Computed values

CaGdLuO4 [Pnma] by r2SCAN meta-GGA → density 7.68 g/cm³, energy above competing phases 51 meV/atom, cohesive energy 6.69 eV/atom
Mg15TiV4O20 [P21/m] by r²SCAN+U → density 4.07 g/cm³, energy above competing phases 35 meV/atom
Na7BiS2 [I41md] by r²SCAN+rVV10 → density 2.92 g/cm³, energy above competing phases 49 meV/atom, cohesive energy 2.58 eV/atom
PdOsSbTe3 [P21] by r2SCAN meta-GGA → density 9.15 g/cm³, energy above competing phases 49 meV/atom, cohesive energy 3.81 eV/atom, states at Fermi level 0.31 per eV per atom
InSn2Sb [R3m] by r²SCAN+rVV10 → density 5.65 g/cm³, energy above competing phases 24 meV/atom, cohesive energy 3.17 eV/atom, states at Fermi level 0.00 per eV per atom
BiSbSe3 [P21/c] by r²SCAN+D4 → density 6.56 g/cm³, energy above competing phases 45 meV/atom
Pd4SiSb7 [R3] by r2SCAN meta-GGA → density 8.08 g/cm³, cohesive energy 3.52 eV/atom, states at Fermi level 0.355 per eV per atom
ErRh3Si2 [C2/m] by r2SCAN meta-GGA → density 9.41 g/cm³, states at Fermi level 0.416 per eV per atom
N-Nb2O5 [C2/m] by r2SCAN meta-GGA → density 4.46 g/cm³, energy above competing phases -71 meV/atom, cohesive energy 6.75 eV/atom [lab value: Nb2O5 (phase not stated): density 4.47 g/cm³, cohesive energy 6.79 eV per atom]
Sc2NbSi2 [P4/mbm] by r2SCAN meta-GGA → density 4.38 g/cm³, energy above competing phases 105 meV/atom, cohesive energy 5.48 eV/atom, states at Fermi level 0.35 per eV per atom
Mn10AlSi9N20 [P1] by r2SCAN meta-GGA → density 4.36 g/cm³, energy above competing phases 41 meV/atom, cohesive energy 5.35 eV/atom
CoReN2 [Pmm2] by r2SCAN meta-GGA → density 10.58 g/cm³, cohesive energy 5.49 eV/atom, states at Fermi level 0.196 per eV per atom
ZnSiP2 [P-4m2] by r2SCAN meta-GGA → density 3.42 g/cm³, energy above competing phases 48 meV/atom, cohesive energy 3.59 eV/atom [lab value: ZnSiP2 (I-42d): density 3.39 g/cm³ (X-ray)]
YHf3Sb2 [P4/nmm] by r2SCAN meta-GGA → density 10.20 g/cm³, energy above competing phases 98 meV/atom, cohesive energy 5.38 eV/atom, states at Fermi level 0.86 per eV per atom
GeNb2O6 [C2/c] by DFT (PBEsol) → density 5.14 g/cm³, energy above competing phases 12 meV/atom
Ag16PtUTa14O48 [R-3] by r²SCANh → density 9.36 g/cm³, energy above competing phases 5 meV/atom